First-principles data

Within hybrid DFT (HSE06), PbP2O6 (P-1) is found to have a computed lowest direct bandgap of 5.80 eV.